monoclinic ordered AlP0.8Sb0.2 [No. 12]; PBEsol; lattice constant a 6.228 Å; b-axis lattice constant 3.599 Å; cell length c 15.66 Å; density 3.633 g/cm^3; mean nearest-neighbour distance 2.514 Å; P–neighbour distance averaged over the 6 closest atoms 2.517 Å
orthorhombic Co2CuAl2 [No. 69]; PBEsol; net magnetic moment μ 0.5 Bohr magnetons per atom
Zr5Ge3N [P63/mcm], C substituting for N, 1 in 4; HSE06; N(E) within ~0.4 eV of EF 0.366 states/eV per atom
Ba5Bi3 [P63/mcm], La substituting for Ba (14-fold site), 1 in 20; AM05 (remark: doubtful: it includes the strain energy of another functional's geometry); energy of substitution 0.6 eV
monoclinic Rb2Na2Cu2SbP [No. 6]; HSE06 (remark: doubtful: the cell and its end members may not have kept one structure); formation energy referenced to the P21/m phases of RbNaCuP and RbNaCuSb 7.780 meV per atom
trigonal Ti2Rh3Cu [No. 164], Va_Rh^0 center (next to 3 Cu, 6 Rh and 5 Ti), 36-atom cell; PBEsol; N(E) within ~0.4 eV of EF 0.481 states/eV per atom
Zn2TaN3 [Cmc21], (100) surface, 14.6 Å film; HSE06; calculated Eg (direct) 3.703 eV
tetragonal Pd2Al(110) surface [No. 139], 14.5 Å film; HSE06; N(E) within ~0.2 eV of EF 0.275 states/eV per atom
hexagonal Ni2PTe2 [No. 194], Al_Ni center, 1 in 12; HSE06+D3(BJ) (remark: doubtful); energy of substitution -0.1 eV
PbSnSe2 [P21/m]; evGW0@r2SCAN; calculated electronic band gap 0.6 eV
hexagonal ScCo2 [No. 194]; PBEsol; net magnetic moment μ 0.3 Bohr magnetons per atom
KAlTi2O6 [C2/c], (010) surface, 11.4 Å film; HSE06; calculated electronic band gap 4.2 eV
Ag2HgGeSe2Te2 [Fmm2], (110) surface, 9.2 Å film; HSE06; conduction band minimum below the vacuum level 4.0 eV
Fe10SnPb [C2/m]; r2SCAN (remark: doubtful: it includes the strain energy of another functional's geometry); formation energy referenced to the Cmmm phases of Fe5Sn and Fe5Pb 2.419 meV per atom
tetragonal Fe2RhAu(100) surface [No. 139], 5.7 Å film; MS-B86bl; workfunction 4.6 eV
orthorhombic Zr2Ag2In3Sn [No. 69]; PBEsol; N(E) within ~0.4 eV of EF 0.356 states/eV per atom; modulus of rigidity (Hill average) 50.98 GPa; VRH-averaged elastic modulus E 131.1 GPa; highest phonon frequency at q = 0 for the cell used in the calculation 224.2 cm-1; formation energy referenced to the P4/mmm phases of ZrAgIn2 and ZrAgSn2 -16.47 meV per atom; Poisson's ratio νH in the Hill approximation 0.286
Hf2Ti6C5 [Cm], neutral C vacancy (site 1 of 4), 26-atom cell; HSE06; N(E) within ~0.4 eV of EF 0.410 states/eV per atom
CoCu2Al2 [I4mm], (110) surface, 4.2 Å film; r2SCAN; surface energy per unit area 1.4 J/m2
trigonal YScCu [No. 157], Va_Cu^0 center (3-fold site), 27-atom cell, from the pure elements; BEEF-vdW (remark: doubtful: it includes the strain energy of another functional's geometry); E_form 1.0 eV
monoclinic V2Se3 [No. 12], 2D sheet, 1 layer; SOGGA (remark: doubtful: the average over energy may be far from the value at the Fermi level itself, and can even change the other way); N(E) within ~0.2 eV of EF 0.473 states/eV per atom
orthorhombic Y2CoIn [No. 63]; PET-OMat-S (machine-learned potential); modulus of rigidity (Hill average) 22.16 GPa; VRH-averaged elastic modulus E 58.90 GPa; highest phonon frequency at q = 0 for the cell used in the calculation 200.1 cm-1; Poisson's ratio νH in the Hill approximation 0.329; isotropic aggregate VP 3.783 km s⁻¹; transverse elastic wave velocity in the polycrystal 1.909 km s⁻¹
orthorhombic MgPd2(001) surface [No. 62], 16.2 Å film; r2SCAN; mean nearest-neighbour distance 2.651 Å; height difference between the highest and lowest nuclei in the film 14.71 Å; shortest interatomic distance d_min 2.549 Å
orthorhombic Ba4MnCuSi6 [No. 42]; r2SCAN+rVV10 (remark: not the ground state); formation energy -0.5 eV per atom
trigonal CaAlSiH(11-20) surface [No. 156], 10.3 Å film; r2SCAN+rVV10; surface energy per unit area 1.1 J/m2
orthorhombic La3SnSb2 [No. 71], Va_Sn^0 center, 30-atom cell; HSE06; N(E) within ~0.4 eV of EF 0.355 states/eV per atom
trigonal W2Mo3AlN6 [No. 156], Va_Mo^0 center (site 3 of 3), 48-atom cell; r2SCAN+SOC; N(E) within ~0.4 eV of EF 0.522 states/eV per atom
tetragonal Y3Ru2Ni(110) surface [No. 123], 9.5 Å film; r2SCAN; workfunction 3.6 eV
orthorhombic Ca2PtO4 [No. 65]; HSE06; calculated largest energy gap near the Fermi level 3.096 eV; calculated HOMO-LUMO gap 3.096 eV
tetragonal LaW2Si2C [No. 123], Bi_Si center, 1 in 8; PBEsol; energy of substitution 2.3 eV
tetragonal CaLa2As2 [No. 127]; PET-OMat-S (machine-learned potential); C44 33.22 GPa; Poisson's ratio νH in the Hill approximation 0.233; isotropic aggregate VP 4.207 km s⁻¹; transverse elastic wave velocity in the polycrystal 2.483 km s⁻¹; Debye temperature (elastic) 269.9 K
tetragonal Pt4Cu5(001) surface [No. 139], 5.7 Å film; PBEsol; surface energy per unit area 2.2 J/m2
monoclinic Ba2FeSe [No. 11]; PBEsol; net magnetic moment μ 0.5 Bohr magnetons per atom